DFT-LDA gives monoclinic Ti₃NiSi₄ [#6] (+1% [010] uniaxial strain) a longest distance from Ni to its first shell of neighbours of 2.838 Å and a mean transverse strain of -0.529 %.
DFT (PBE) gives monoclinic CoPt₄Ni₃Si₈ [#6] (+2.4% axial strain along [001] at fixed cross-section) (remark: doubtful: the result may have an error that comes from the set-up or the analysis) a longest distance from Ni to its first shell of neighbours of 2.840 Å.
DFT (PBE) predicts that orthorhombic PtNiGeSi [#31] has a longest distance from Ni to its first shell of neighbours of 2.938 Å.
DFT (PBEsol) predicts that orthorhombic FeNiB₂ [#38] (+1% [010] uniaxial strain) has a longest distance from Ni to its first shell of neighbours of 2.136 Å and a mean transverse strain of -0.296 %.
DFT (PBE) gives Co2Pt2PdNi [C2/m] (at 6 GPa) a longest distance from Ni to its first shell of neighbours of 2.690 Å and a change in volume of -2.702 %.
DFT (PBE) predicts that PtNi3Si4 [Cmc21] has a longest distance from Ni to its first shell of neighbours of 2.798 Å.
DFT (PBEsol) gives orthorhombic MnCoPtNi [#25] (biaxial ε_∥ = +0.5%, (100) plane) a longest distance from Ni to its first shell of neighbours of 2.672 Å and a strain normal to the (100) plane of -0.300 %.
DFT (PBEsol) gives orthorhombic nickel monogermanide (+1.6% [100] uniaxial strain) a longest distance from Ni to its first shell of neighbours of 2.791 Å and a mean transverse strain of -0.580 %.
DFT (PBE) gives orthorhombic Fe₄Co₃Ni [#65] a longest distance from Ni to its first shell of neighbours of 2.880 Å.
DFT (PBE) gives monoclinic Pt₃NiSi₄ [#6] (biaxial ε_∥ = +3%, (001) plane) a longest distance from Ni to its first shell of neighbours of 2.908 Å and a strain normal to the (001) plane of -2.823 %.
DFT (PBEsol) gives Mn2Co3Ni3 [Pmm2] a longest distance from Ni to its first shell of neighbours of 2.486 Å.
DFT (PBEsol) gives monoclinic PtNi₄Zn₅ [#12] (-1.5% [100] uniaxial strain) a longest distance from Ni to its first shell of neighbours of 2.752 Å and a mean transverse strain of 0.607 %.
DFT (PBEsol) gives MnP-type nickel monosilicide (biaxial ε_∥ = -2.4%, (010) plane) a longest distance from Ni to its first shell of neighbours of 2.639 Å and a strain normal to the (010) plane of 3.094 %.
DFT (PBE) gives orthorhombic Ni₆GaBi [#25] (biaxial ε_∥ = +1.5%, (010) plane) a longest distance from Ni to its first shell of neighbours of 2.856 Å and a strain normal to the (010) plane of -1.485 %.
DFT (PBEsol) gives Mg4Ni3 [C2/m] (-3% biaxial strain in the (001) plane) a longest distance from Ni to its first shell of neighbours of 2.723 Å and a strain normal to the (001) plane of 4.089 %.
DFT (PBEsol) gives monoclinic CoNi₃Si₈ [#12] (+0.5% [010] uniaxial strain) a longest distance from Ni to its first shell of neighbours of 2.342 Å and a mean transverse strain of -0.141 %.
DFT (PBEsol) gives Ni2Si [Pnma] (+2% uniaxial strain along [100]) a longest distance from Ni to its first shell of neighbours of 2.746 Å and a mean transverse strain of -0.614 %.
DFT (PBE) gives monoclinic PtNi₅ [#10] (+0.75% [010] uniaxial strain) a longest distance from Ni to its first shell of neighbours of 2.625 Å and a mean transverse strain of -0.244 %.
DFT (PBE) gives wilkmanite (trinickel tetraselenide) [#12] (biaxial ε_∥ = +4.5%, (010) plane) a longest distance from Ni to its first shell of neighbours of 2.778 Å and a strain normal to the (010) plane of -3.805 %.
DFT (PBEsol) gives orthorhombic PdNiGe₂ [#31] (biaxial ε_∥ = +0.75%, (001) plane) a longest distance from Ni to its first shell of neighbours of 2.930 Å and a strain normal to the (001) plane of -0.811 %.
DFT (PBEsol) gives monoclinic CoNi₃Si₄ [#6] (biaxial ε_∥ = +2%, (100) plane) a longest distance from Ni to its first shell of neighbours of 2.763 Å and a strain normal to the (100) plane of -1.929 %.
r2SCAN meta-GGA predicts that Ni3C [Pnma] (+3.6% uniaxial strain along [001]) has a longest distance from Ni to its first shell of neighbours of 1.991 Å and a mean transverse strain of -1.187 %.
r2SCAN meta-GGA predicts that monoclinic NiAl (nickel monoaluminide) [#12] (biaxial ε_∥ = +1%, (010) plane) has a longest distance from Ni to its first shell of neighbours of 2.761 Å and a strain normal to the (010) plane of -0.831 %.
DFT (PBE) gives monoclinic Ni₅Au₂ [#12] (biaxial ε_∥ = -2%, (001) plane) a longest distance from Ni to its first shell of neighbours of 2.749 Å and a strain normal to the (001) plane of 2.642 %.
DFT (PBEsol) predicts that monoclinic RuCoNi [#8] (biaxial ε_∥ = -1.2%, (100) plane) has a longest distance from Ni to its first shell of neighbours of 2.548 Å and a strain normal to the (100) plane of 1.315 %.
DFT (PBE) gives PdNi7Ge7Si [Pm] (+1.6% biaxial strain in the (001) plane) (remark: doubtful) a longest distance from Ni to its first shell of neighbours of 2.947 Å.
DFT (PBE) predicts that orthorhombic CoNiGe₂ [#26] (biaxial ε_∥ = -2%, (100) plane) has a longest distance from Ni to its first shell of neighbours of 2.888 Å and a strain normal to the (100) plane of 2.760 %.
r2SCAN meta-GGA gives orthorhombic Ni₃B (trinickel boride) [#62] (under 12 GPa pressure) a longest distance from Ni to its first shell of neighbours of 2.005 Å and a change in volume of -4.260 %.
DFT (PBEsol) predicts that monoclinic PtPdNi₂Si₄ [#6] (biaxial ε_∥ = +0.8%, (001) plane) has a longest distance from Ni to its first shell of neighbours of 2.820 Å and a strain normal to the (001) plane of -0.785 %.
DFT-LDA gives monoclinic Fe₃CoNi₈ [#10] (biaxial ε_∥ = +3%, (010) plane) a longest distance from Ni to its first shell of neighbours of 2.528 Å and a strain normal to the (010) plane of -3.573 %.
DFT (PBEsol) gives monoclinic TaNbNi₂Al₄ [#8] (biaxial ε_∥ = +0.75%, (001) plane) a longest distance from Ni to its first shell of neighbours of 2.889 Å and a strain normal to the (001) plane of -0.997 %.
DFT (PBEsol) predicts that monoclinic PtNi₃Ge₂Si₂ [#6] (+2% [001] uniaxial strain) has a longest distance from Ni to its first shell of neighbours of 2.836 Å and a mean transverse strain of -0.660 %.